First-principles data

[DFT (r2SCAN)] Gd3Y13O23 (space group P1, triclinic): crystallographic density Dx = 5.48 g/cm3, decomposition energy (negative if stable) = 19 meV per atom, cohesion energy = 7.12 eV per atom
[DFT (r2SCAN)] PtAgC (space group P3, trigonal): crystallographic density Dx = 12.36 g/cm3, decomposition energy (negative if stable) = 45 meV per atom, cohesion energy = 5.40 eV per atom, N(EF) = 0.26 per eV per atom
[r2SCAN+U] V3O4 (space group I4_1md, tetragonal): crystallographic density Dx = 4.77 g/cm3, decomposition energy (negative if stable) = -2 meV per atom
[r2SCAN+rVV10] MgNiFeSnSe4 (space group Pc, monoclinic): crystallographic density Dx = 5.51 g/cm3, decomposition energy (negative if stable) = 119 meV per atom, cohesion energy = 3.80 eV per atom, N(EF) = 0.26 per eV per atom
[HSE06+D3] K3Cu4Te4 (space group P6_3/mmc, hexagonal): crystallographic density Dx = 4.63 g/cm3, decomposition energy (negative if stable) = 119 meV per atom
[r2SCAN+rVV10] MgSnSe (space group P-3m1, trigonal): crystallographic density Dx = 4.40 g/cm3, decomposition energy (negative if stable) = 68 meV per atom, cohesion energy = 3.58 eV per atom, N(EF) = 0.09 per eV per atom
[r2SCAN+U] SrZnNiO3 (space group Pmc2_1, orthorhombic): crystallographic density Dx = 5.91 g/cm3, decomposition energy (negative if stable) = 49 meV per atom
[DFT (r2SCAN)] ScMoN2 (space group P-1, triclinic): crystallographic density Dx = 6.68 g/cm3, decomposition energy (negative if stable) = -11 meV per atom, cohesion energy = 6.19 eV per atom
[r2SCAN+U] BaCr2RuO6 (space group P312): crystallographic density Dx = 5.63 g/cm3, decomposition energy (negative if stable) = 334 meV per atom
[DFT (r2SCAN)] Nb5Fe3 (space group Cmmm, orthorhombic): crystallographic density Dx = 8.41 g/cm3, decomposition energy (negative if stable) = 113 meV per atom, cohesion energy = 5.68 eV per atom, N(EF) = 0.84 per eV per atom
[r2SCAN+U] Ag2Fe2ZrO5 (space group P1, triclinic): crystallographic density Dx = 6.69 g/cm3, decomposition energy (negative if stable) = 98 meV per atom, N(EF) = 0.07 per eV per atom
[r2SCAN+U] GeMo2O6 (space group Pnnm): crystallographic density Dx = 6.18 g/cm3
[DFT (r2SCAN)] CoNi3Si2 (space group Pmn2_1, orthorhombic): crystallographic density Dx = 7.63 g/cm3, decomposition energy (negative if stable) = 6 meV per atom, cohesion energy = 5.14 eV per atom, N(EF) = 0.34 per eV per atom
[r2SCAN+rVV10] NiTeSe5 (space group P1, triclinic): crystallographic density Dx = 5.63 g/cm3, decomposition energy (negative if stable) = 80 meV per atom, cohesion energy = 3.06 eV per atom
[DFT (r2SCAN)] NaF3 (space group R-3m, rhombohedral): crystallographic density Dx = 2.18 g/cm3, decomposition energy (negative if stable) = 39 meV per atom, cohesion energy = 2.39 eV per atom
[DFT (r2SCAN)] KNiSb (space group Cmcm, orthorhombic): crystallographic density Dx = 4.62 g/cm3, decomposition energy (negative if stable) = 154 meV per atom, cohesion energy = 2.92 eV per atom, N(EF) = 0.33 per eV per atom